Computed values

* amorphous Ga-Zn oxide (Ga:Zn = 1:2), Ga atom (neighbours O at 1.87, 1.92 and 2.02 Å; H at 1.55 Å; nearest metal Zn at 2.82 Å; 1.55 Å from the defect) at an O vacancy holding one H (charge +1; as H on metal; the missing O was bonded to 2 Ga and 1 Zn; nearest metals Ga at 1.7 Å, Zn at 2.9 Å, Ga at 3.0 Å, Zn at 3.4 Å and Zn at 3.4 Å): LAK ΔSCF on r2SCAN geometries (remark: not checked against measurements; a learned potential made the glass; without the cell's charged background, about 0.2 eV higher per unit of positive charge) core-level Ga 2p binding-energy shift (relative to its element's mean in the defect-free film) 0.25 eV
* a-Al2O3 with an OH site density of 7.2 sites/nm², reaction Mo(CO)6 → Mo(CO)5* + CO at a full inhibitor layer of acetylacetone (enol) (bound by Hacac + OH* → C5H7O2* + H2O; 3.6 per nm²), 1.11 nm² supercell, gas pressure 10 Pa: transition-state theory on ωB97M-V//r2SCAN+rVV10 (remark: not checked against measurements; a surface atom is drawn up, over an unknown barrier; an unconfirmed saddle; one patch of a glass that a learned potential made; the slab has a lower form; with estimated vibrations) log10 of the net rate per site in s⁻¹, ignoring competing reactions (150 °C) -17.1, log10 of the net rate per site in s⁻¹, ignoring competing reactions (250 °C) -13.7, log10 of the net rate per site in s⁻¹, ignoring competing reactions (350 °C) -11.4
* CH2CH* → CH2* + CH* on the Mo/N-terminated β-Mo2N(001) surface: RPBE//rev-vdW-DF2 (remark: not checked against measurements) reaction energy (each species adsorbed separately) -0.52 eV
* amorphous GaZnO_x (Ga/Zn = 5/1), O atom (bonded to 3 Ga; 2.69 Å from the defect) at interstitial H (charge -1; as a hydroxyl; nearest metals Ga at 2.6 Å, Zn at 2.7 Å, Ga at 3.1 Å, Ga at 3.2 Å and Ga at 3.3 Å): r2SCAN meta-GGA (remark: such values missed their lab check; a learned potential made the glass; metals trap two of the electrons, and in HSE06 such forms are almost never as stable as charge +1; includes a lasting rearrangement of the glass) quadrupole coupling C_Q of ¹⁷O 4.62 MHz, field-gradient asymmetry η 0.17
* the reaction OSiO* → SiO* + O* on Al-terminated Al3Ti(110): RPBE//rev-vdW-DF2 (remark: not checked against measurements; the surface itself rearranges) reaction energy (each species adsorbed separately) -0.03 eV
* 2×1-reconstructed Si(100) with both atoms of each dimer terminated by one H apiece, BCl3 adsorbed, 1.18 nm² supercell: transition-state theory on ωB97M-V//r2SCAN+rVV10 (remark: not checked against measurements) log10 of the rate constant of molecular desorption in s⁻¹ (150 °C) 12.8
* an isolated pair of neutral Ne and Os atoms, lowest electronic state found, relative to the separate atoms: scalar-relativistic PBE0 (remark: not checked against measurements) interaction energy (0.6 Å apart) 604.9 eV, interaction energy (0.7 Å apart) 342.8 eV, interaction energy (0.8 Å apart) 205.1 eV
* gas-phase abstraction Ru(PhEt)(chd) + CH3 → Ru(cyclo[C(CH2CH2)CHCHCHCHCH])(chd) + CH4, PhEt: ethylbenzene, chd: 1,3-cyclohexadiene: ωB97M-V//ωB97X-D3(BJ) Eckart tunneling factor at the highest transition state (100 °C) 13, Eckart tunneling factor at the highest transition state (200 °C) 4.3, Eckart tunneling factor at the highest transition state (300 °C) 2.6, Eckart tunneling factor at the highest transition state (400 °C) 2
* non-crystalline HfO2 confined between the (001) faces of two Ti3AlC electrodes, Al atom (bonded to 2 O at 1.82 to 1.84 Å and 4 Ti at 2.77 to 2.87 Å; in the electrode's outer plane) in a stack: LAK ΔSCF on r2SCAN geometries (remark: atoms' shifts narrowly missed their lab check; one small model of the interface; the stack's own moments are left out; the frozen core made Al's shifts 12% off in test molecules) core-level Al 2p binding-energy shift (relative to the mean line inside the electrode) 0.66 eV
* amorphous InGaZnO4, Ga atom (bonded to 4 O; to 5 O without the defect; 2.51 Å from the defect) at interstitial H (charge -1; as a hydroxyl; nearest metals Zn at 2.4 Å, Ga at 2.5 Å, Ga at 2.5 Å, In at 2.7 Å and Zn at 3.2 Å): LAK on r2SCAN geometries (remark: such values missed their lab check; a learned potential made the glass; metals trap two of the electrons, and in HSE06 such forms are almost never as stable as charge +1; includes a lasting rearrangement of the glass) quadrupole coupling C_Q of ⁷¹Ga 7.7 MHz
* SrAu3Al2 (Pnma, orthorhombic), relaxed using the r2SCAN functional, b the shortest axis and a the longest: r2SCAN + spin-orbit coupling ballistic conductance per area (across the (111) plane) 0.285 ×10¹⁵ S/m²
* amorphous mixed oxide of indium, gallium and zinc in the atomic proportions 5:1:3, O atom (bonded to 2 In and 2 Zn at 1.93 to 2.24 Å), undefected host, quenched structure no. 3: r2SCAN with semicore states (remark: such values missed their lab check; a learned potential made the glass) quadrupole coupling C_Q of ¹⁷O -2.78 MHz
* ionizing electron–As(NCO)3 collision in the gas phase that yields the As(NCO)2 cation, a neutral NCO fragment and 2 free electrons: r2SCAN-D4//ωB97X-D3(BJ) (remark: not checked against measurements) thermochemical threshold energy at 0 K 11.24 eV
* loss of one H atom from adsorbed CF3CHO to the Ir(111) surface, leaving CF3CO* and H*: rev-vdW-DF2 (remark: not checked against measurements) reaction energy (each species adsorbed separately) -0.53 eV
* trimolybdenum silicide (Pm-3n, cubic), freestanding 0.43 nm thick membrane with (110) surface orientation, made, 5 atomic planes thick, silicon outermost on each side: r2SCAN meta-GGA (remark: not checked against measurements) excess energy over the bulk crystal (0 K, surplus atoms referred to diamond Si) 0.688 eV/atom, excess energy per nominal surface area (0 K, surplus atoms referred to diamond Si) 1.63 J/m²
* reaction between adsorbed SiH4 and adsorbed Cl giving adsorbed SiH3 and adsorbed HCl on Si-terminated C49-TiSi2(021) (indexed with a < c < b): harmonic transition-state theory on r2SCAN+rVV10//rev-vdW-DF2 (remark: the same calculation in rev-vdW-DF2 missed its lab check on barriers; DFT didn't follow the whole path) log10 of the forward rate constant in s⁻¹ (200 °C, per site at unit coverages) 2.9, log10 of the forward rate constant in s⁻¹ (300 °C, per site at unit coverages) 4.6, log10 of the forward rate constant in s⁻¹ (400 °C, per site at unit coverages) 5.8, log10 of the backward rate constant in s⁻¹ (300 °C, per site at unit coverages) 8.4
* amorphous InGaO_x (In/Ga = 1/1), Ga atom (bonded to 4 O; to 5 O without the defect; 2.48 Å from the defect) at an O vacancy holding one H (charge +1; as H on metal; the missing O was bonded to 1 In and 3 Ga; nearest metals Ga at 1.8 Å, In at 2.0 Å, Ga at 2.5 Å, Ga at 2.7 Å and Ga at 3.0 Å): r2SCAN meta-GGA (remark: not checked against measurements; a learned potential made the glass; without the cell's charged background, about 0.2 eV higher per unit of positive charge; with the core hole its sign may differ) initial-state Ga 1s binding-energy shift (relative to its element's mean in the defect-free film) 0.24 eV, initial-state Ga 1s binding-energy shift (relative to the same atom without the defect) 0.13 eV
* B33 titanium nickelide, relaxed using the r2SCAN functional, a the shortest axis and b the longest: HSE06 hybrid DFT ballistic conductance per area (across the (111) plane) 0.385 ×10¹⁵ S/m²
* gaseous TiCl3(OSiH3)⁻, doublet, anion of: trichloro(siloxo)titanium: ωB97X-D3(BJ) largest Cl-Ti-O angle 116 degrees
* gas-phase dissociative electron attachment e⁻ + Se2 → Se⁻ + Se, parent molecule: diselenium: CCSD(T)//ωB97X-D3(BJ) (remark: not checked against measurements) thermochemical threshold energy at 0 K 1.24 eV
* gaseous tetramethoxysilane (Si(OMe)4), C atom (bonded to 3 H and O; one of 4 alike), isolated molecule: r2SCAN+rVV10 bond length C-H 1.09 Å, bond length C-O 1.42 Å
* the (31-42) twin boundary in hcp Ti: r2SCAN meta-GGA (remark: may depend on the cell's size) shortest Ti-Ti distance 2.54 Å
* elemental ruthenium (P63/mmc, hexagonal), substitutional Re solute on the Ru site at the (0001) growth fault (I1): r2SCAN meta-GGA Bader charge of Re (on the site nearest the fault plane) 0.32 e, distance from Re to its nearest atom (on the site nearest the fault plane) 2.674 Å, Bader charge of Re (far from the fault) 0.36 e, distance from Re to its nearest atom (far from the fault) 2.639 Å, relaxation volume (far from the fault) 1.1 Å³
* gaseous TaCl3(OEt)⁻, anion of: trichloro(ethoxo)tantalum: ωB97M-V//ωB97X-D3(BJ) (remark: spin-contaminated) ground-state spin multiplicity 1
* a-SiO2, one Kr atom, lowest-energy interstitial site of one cell, centre 3.09 Å from the nearest pristine host atom, shortest contact with the host Kr···O 3.16 Å: PBE0-D3(BJ) on r2SCAN+rVV10 geometries (remark: not checked against measurements; a learned potential made the glass) solution energy (from the free gas, negative if bound) -0.23 eV
* antipolar orthorhombic (Pbca) ZrO2 with Y on 6.25% of the cation sites and compensating vacancies on 1.56% of the O sites, clamped to the polar phase's (001) plane at +1% biaxial strain, in its own lowest orientation, one quasi-random Zr30Y2O63 cell: r2SCAN meta-GGA (remark: not checked against measurements) computed band gap (counting any defect levels) 3.93 eV
* clean Mo(110), reaction Mo(MeCp)(CO)2(NO) → O* + C8H7MoNO2* (Mo(MeCp)(CO)2(NO) = dicarbonyl(methylcyclopentadienyl)(nitrosyl)molybdenum) at a full inhibitor layer of (dimethylamino)trimethylsilane (bound by SiMe3(NMe2) → SiC5H14N* + ½ H2; 2.0 per nm²), 1.54 nm² supercell: rev-vdW-DF2//r2SCAN+rVV10 (remark: not checked against measurements; the inhibitors move aside, over an unknown barrier) reaction energy (from the separated reactants to the adsorbed products) -6.36 eV
* clean TiN(100), N atom (bonded to 2 H and N, and to Ti of the surface; one of 2 alike) of intact adsorbed N2H4, adsorbed at an areal density of 0.86/nm²: RPBE ΔSCF on r2SCAN+rVV10 geometries (remark: its lab check passed, but had no case like this) core-level N 1s binding energy (from the Fermi level, calibrated to one measured line) 401.44 eV, core-level N 1s binding-energy shift (relative to the substrate's own line) 4.22 eV
* rutile iridium(IV) oxide: r2SCAN + spin-orbit coupling (remark: not checked against measurements) ballistic conductance per area (across the (001) plane) 0.437 ×10¹⁵ S/m², ballistic conductance per area (across the (100) plane) 0.545 ×10¹⁵ S/m², ballistic conductance per area (across the (110) plane) 0.540 ×10¹⁵ S/m², ballistic conductance per area (across the (101) plane) 0.485 ×10¹⁵ S/m², ballistic conductance per area (across the (111) plane) 0.512 ×10¹⁵ S/m², ballistic conductance per area (mean over all planes) 0.519 ×10¹⁵ S/m²
* sphalerite-structure AlN:(Ca,Ta) with 33.3 at.% Ca and 16.7 at.% Ta relative to all cations, no applied stress, one SQS realization with cell contents Al24Ca16Ta8N48: r2SCAN+rVV10 (remark: the same calculation in HSE06 missed its lab check) computed band gap (counting any defect levels) 1.32 eV
* amorphous mixed oxide of indium, gallium and zinc in the atomic proportions 1:2:1, In atom (neighbours O at 2.19, 2.19, 2.22, 2.25 and 2.31 Å; H at 1.75 Å; nearest metal Zn at 2.94 Å; 1.75 Å from the defect) at interstitial H (charge -1; as H on metal; nearest metals In at 1.8 Å, Ga at 2.2 Å, Ga at 2.7 Å, Zn at 3.1 Å and In at 3.1 Å): HSE06 ΔSCF on r2SCAN geometries (remark: not checked against measurements; a learned potential made the glass; usually not the lowest form at this charge; without the cell's charged background, about 0.2 eV higher per unit of positive charge) core-level In 3d binding-energy shift (relative to its element's mean in the defect-free film) -0.24 eV
* rutile TiO2 with 1 Sn for Ti in 8 formula units, (110) film clamped to the lattice of SnO2, space group Cm, the ideal rutile cell's axes a ≤ b, single domain at 0 K and fixed strain: DFT (PBEsol) (remark: the same calculation in r2SCAN+rVV10 missed its lab check; a very soft mode makes the permittivity uncertain normal to the film; the cell is polar, so this may be a frozen ferroelectric's response; undoped rutile TiO2 comes out much too soft) lowest principal static permittivity 42.9, middle principal static permittivity 89.5, highest principal static permittivity 169